| Compound | Space group | System | Method | Remark | Result | observed |
|---|---|---|---|---|---|---|
| PtTa$_{7}$ | I4/mmm | under uniaxial strain of -1.5% in the [100] direction | BLYP | - | electronic density of states near the Fermi level (within about 0.2 eV) 0.743 states/eV per atom; strain energy 2.356 meV atom⁻¹; σ (uniaxial, tension positive) -2.646 GPa | - |
| ordered Mg$_{0.5}$Cd$_{0.5}$S$_{0.75}$Te$_{0.25}$ | Cmmm | - | MS-PBEl | - | average volume per atom 21 Å³/atom | - |
| ZnAuZr$_{2}$ | Pmm2 | - | r2SCAN | - | cell parameter a 3.078 Å; b 4.841 Å; length of lattice vector c 5.110 Å; ρ$_{calc}$ 9.700 g/cm³; ⟨d$_{NN}$⟩ 2.885 Å | - |
| Mg2NbCu3 | P4/mmm | - | HSE06 | - | average volume per atom 15 Å³/atom | - |
| CsIBr$_{2}$ | R$\bar{3}$m | - | WC+SOC | - | computed minimum direct band gap 1.883 eV | - |
| Y4S4TeSe | C2/m | - | PBEsol | - | directional harmonic mean hole mass ⟨1/m$_{h}$*⟩⁻¹ 0.642 mₑ; polycrystalline shear modulus in the Voigt-Reuss-Hill approximation 24.61 GPa; polycrystalline Young's modulus (Hill) 63.73 GPa; highest Γ-point phonon frequency of the simulation cell 318.6 1/cm; mixing enthalpy with respect to Immm Y$_{2}$S$_{2}$Se and Immm Y$_{2}$S$_{2}$Te 10.96 meV atom⁻¹; Hill-averaged Poisson ratio 0.295 | - |
| NiSi2 | Pnnm | - | r2SCAN | - | cell parameter a 5.534 Å; b 5.602 Å; length of lattice vector c 2.605 Å; ρ$_{calc}$ 4.723 g/cm³; ⟨d$_{NN}$⟩ 2.306 Å | NiSi2 (cubic, Fm-3m): density 4.83 g/cm³ (298 K) |
| In$_{5}$PdZr | P4/mmm | - | PET-MAD-S 1.6 (machine-learned potential) | - | polycrystalline shear modulus in the Voigt-Reuss-Hill approximation 20.72 GPa; polycrystalline Young's modulus (Hill) 56.55 GPa; elastic modulus C$_{11}$ 103.8 GPa; elastic modulus C$_{12}$ 42.05 GPa; elastic modulus C$_{13}$ 60.89 GPa; elastic modulus C$_{33}$ 92.10 GPa | - |
| Al4BAs5 | R3m | - | PBEsol | without LO-TO splitting | highest-frequency Γ mode without LO–TO splitting 624 1/cm | - |
| RhAgCs$_{2}$Cl$_{6}$ | P$\bar{3}$m1 | (10$\bar{1}$0) biaxial strain, ε = -2% | r2SCAN | - | static dielectric constant 7 | - |
| CaPb2TeO6 | C2/m | - | DD-r2SCANH | - | computed VBM–CBM gap 4.4 eV | - |
| In2GaAlN4 | Pm | - | PBEsol+SOC | doubtful: it includes the strain energy of another functional's geometry | ΔE$_{f}$ -0.4 eV atom⁻¹ | - |
| AlAg$_{2}$LaMg | I$\bar{4}$m2 | - | HSEsol | - | computed VBM–CBM gap 0.0 eV | - |
| Al$_{2}$GaP$_{2}$As | I$\bar{4}$m2 | (001) biaxial strain, ε = +3% | PBEsol on HSE06 bands with spin–orbit coupling | - | directionally averaged electron mobility at 300 K 329.3 cm² V⁻¹ s⁻¹; mean μ$_{e}$ in the strained plane at 300 K 447.2 cm² V⁻¹ s⁻¹; mobility of electrons along the normal to the strained plane at T = 300 K 93.45 cm² V⁻¹ s⁻¹; μ$_{p}$ at 300 K (isotropic average) 391.6 cm² V⁻¹ s⁻¹; hole mobility at 300 K averaged over directions in the strained plane 317.9 cm² V⁻¹ s⁻¹; component of the hole mobility tensor normal to the strained plane at 300 K 538.9 cm² V⁻¹ s⁻¹ | - |
| SrSbNO$_{2}$ | Ima2 | - | PET-OMAD-S (machine-learned potential) | without LO-TO splitting | highest-frequency Γ mode without LO–TO splitting 833 1/cm | - |
| AuZnSr$_{4}$ | P4/mmm | - | MACE-MPA-0 (machine-learned potential) | without LO-TO splitting | highest-frequency Γ mode without LO–TO splitting 111 1/cm | - |